Calculated properties

## hydroxylated monoclinic HfO2(-111), with 2.3 terminal OH and 2.3 bridging OH per nm², reaction O-[C3H9Si]* + Ru(EtCp)2 → O-Ru(EtCp)* + [C3H9Si]EtCp (Ru(EtCp)2 = bis(ethylcyclopentadienyl)ruthenium) at a full inhibitor layer of (dimethylamino)trimethylsilane (bound by SiMe3(NMe2) + H* → SiC3H9* + C2H7N; 3.1 per nm²), less one molecule per cell,, 1.31 nm² cell, gas at 10 Pa
transition-state theory on r²SCAN+rVV10 results
remark: not checked against measurements; from a constrained structure, not a true saddle; the reference layer relaxed to a lower form; with estimated vibrations
log10 A (s⁻¹), reaction from the adsorbed state, 250 °C: 13.2
log k (base 10, k in s⁻¹) for the surface reaction from the adsorbed state at 250 °C: -30.6

## clean (110) facet of W, reaction [C4H9S]* + MoOCl4 → Cl* + [C4H9S]MoOCl3* at a full inhibitor layer of butanethiol (bound by BuSH → C4H9S* + ½ H2; 6.1 per nm²), lateral cell area 1.48 nm², under 10 Pa of gas
transition-state theory on r²SCAN+rVV10 results
remark: not checked against measurements; each molecule is taken to wait as the bound ion; from a constrained structure, not a true saddle; the adsorbed precursor is ionized, so this holds only at about one per cell; the top may be a constrained point on the way into the layer; with estimated vibrations
log10 A (s⁻¹), reaction from the adsorbed state, 400 °C: 12.2
log k (base 10, k in s⁻¹) for the surface reaction from the adsorbed state at 400 °C: -9.6

## clean (111) facet of Cu, reaction [C5H7N2]* + Ru(tmm)(CO)3 → [C5H7N2]Ru(tmm)(CO)2* + CO (Ru(tmm)(CO)3 = tricarbonyl(trimethylenemethane)ruthenium) at a full inhibitor layer of 1,3-dimethylimidazol-2-ylidene (bound by IMe → C5H7N2* + ½ H2; 3.4 per nm²), lateral cell area 1.48 nm², under 10 Pa of gas
transition-state theory on r²SCAN+rVV10 results
remark: not checked against measurements; from a constrained structure, not a true saddle; with estimated vibrations
log10 A (s⁻¹), reaction from the adsorbed state, 250 °C: 12.6
log k (base 10, k in s⁻¹) for the surface reaction from the adsorbed state at 250 °C: -25.9

## TiN (100), bare, reaction [C8H18O3P]* + Ru(tmm)(CO)3 → [C8H18O3P]Ru(tmm)(CO)2* + CO (Ru(tmm)(CO)3 = tricarbonyl(trimethylenemethane)ruthenium) at a full inhibitor layer of octylphosphonic acid (bound by OctPO3H2 → PC8H18O3* + ½ H2; 5.0 per nm²), less one molecule per cell,, lateral cell area 1.78 nm², under 10 Pa of gas
transition-state theory on r²SCAN+rVV10 results
remark: not checked against measurements; from a constrained structure, not a true saddle; its electronic state is in doubt; with estimated vibrations
log10 A (s⁻¹), reaction from the adsorbed state, 250 °C: 11.3
log k (base 10, k in s⁻¹) for the surface reaction from the adsorbed state at 250 °C: -25.1

## amorphous SiO2 with 4.1 OH per nm², reaction O-[C3H9Si]* + GaCl3 → O-GaCl2* + [C3H9Si]Cl at a full inhibitor layer of (dimethylamino)trimethylsilane (bound by SiMe3(NMe2) + H* → SiC3H9* + C2H7N; 2.8 per nm²), 1.45 nm² cell, gas at 10 Pa
transition-state theory on r²SCAN+rVV10 results
remark: not checked against measurements; one patch of a glass that a learned potential made; the slab has a lower form; with estimated vibrations
log10 A (s⁻¹), reaction from the adsorbed state, 250 °C: 13.1
log k (base 10, k in s⁻¹) for the surface reaction from the adsorbed state at 250 °C: -2.0

## clean (0001) facet of Ru, reaction [C6H6N]* + HfCp2Me2 → Me* + [C6H6N]Hf(C5H5)2Me* (HfCp2Me2 = bis(cyclopentadienyl)dimethylhafnium) at a full inhibitor layer of aniline (bound by aniline → C6H6N* + ½ H2; 1.9 per nm²), lateral cell area 1.57 nm², under 10 Pa of gas
transition-state theory on r²SCAN+rVV10 results
remark: not checked against measurements; from a constrained structure, not a true saddle; with estimated vibrations
log10 A (s⁻¹), reaction from the adsorbed state, 250 °C: 10.6
log k (base 10, k in s⁻¹) for the surface reaction from the adsorbed state at 250 °C: 10.4